Calculated properties

With LAK on r2SCAN geometries, we obtain for a Zn atom (bonded to 4 O; to 5 O without the defect; 2.42 Å from the defect) at an O vacancy holding one H (charge -1; as H on metal; the missing O was bonded to 1 In, 1 Ga and 2 Zn; nearest metals Ga at 1.7 Å, Zn at 2.0 Å, Zn at 2.4 Å, In at 3.1 Å and Ga at 3.2 Å) in amorphous InGaZnO4 (remark: such values missed their lab check; a learned potential made the glass; it may ionize in a larger cell; metals trap two of the electrons, and in HSE06 such forms are almost never as stable as charge +1) a ⁶⁷Zn C_Q of 30.1 MHz.